Calculated properties

| Crystal | Method | Remark | Result |
|---|---|---|---|
| gas-phase addition Mo((CH3)3CN)2Cl2 + N2H4 → Mo((CH3)3CNH)((CH3)3CN)(NH2NH)Cl2 | ωB97M-V//ωB97X-D3(BJ) | not checked against measurements | ΔrH(298 K) -70.5 kJ mol⁻¹; free enthalpy of reaction ΔrG at 100 °C and 1 bar 2.3 kJ mol⁻¹; free enthalpy of reaction ΔrG at 200 °C and 1 bar 21.4 kJ mol⁻¹; free enthalpy of reaction ΔrG at 300 °C and 1 bar 40.2 kJ mol⁻¹; free enthalpy of reaction ΔrG at 400 °C and 1 bar 58.8 kJ mol⁻¹ |
| metathesis reaction WH(O)F3 + AlH3 → WH2(O)F2 + AlH2F in the gas phase | CCSD(T)//ωB97X-D3(BJ) | not checked against measurements | ΔrH(298 K) -79.2 kJ mol⁻¹ |